Simulation summary

| Compound | System | Functional | Remark | (0/-1) charge transition level above the VBM of amorphous Hf0.5Zr0.5O2 [eV] |
|---|---|---|---|---|
| an O vacancy with added F near the interface of amorphous Hf0.5Zr0.5O2 on amorphous SiO2 | 0.3 Å into the amorphous Hf0.5Zr0.5O2 from interface 1 | TASK | one site in one model; a metastable level in HSE06; includes a wider rearrangement of the stack; its depth differs with its charge; the same calculation in HSE06 missed its lab check | 2.87 |